* stannite Cu₂CdSiTe₄: HSE12s calculated electronic band gap 1.42 eV
* HgInTeI [P3m1, #156], ε_biax = +0.8% in the (0001) plane: rVV10 harmonic average of the effective mass of holes over crystal directions 0.256 mₑ, strain energy 0.609 meV per atom, average in-plane stress (σxx + σyy)/2 (tensile > 0) 0.311 GPa
* RbIrSbO₆ [P312, #149]: vdW-DF-C09 density of states within about 0.2 eV of the Fermi energy 0.693 states/eV per atom, near-EF spin polarization 34.19 %, maximum spin magnetic moment on a single atom 0.662 Bohr magnetons
* In6TeSe2S3 [P3m1], -3% uniaxial strain along [11-20], other dimensions held: PET-OMat-S+D3(BJ) (machine-learned potential) strain energy 5.776 meV per atom, applied uniaxial stress (σ > 0 for tension) -2.159 GPa